First-principles data

When a pair made of a gallium-on-magnesium substitution and a sodium-on-magnesium substitution in MgO (charge -1, spin 1/2, about C2v symmetry, nucleus: Mg with 6 O at 2.05 to 2.11 Å, 4.24 Å from the atom with the most spin, mean of 2 alike) is calculated with r²SCAN on HSE06 geometries (remark: this charge is never the stable one), the e²qQ/h for ²⁵Mg is -2.25 MHz and the ∫(ρ↑ − ρ↓) dV over the atom's Voronoi cell is 0.009 electrons.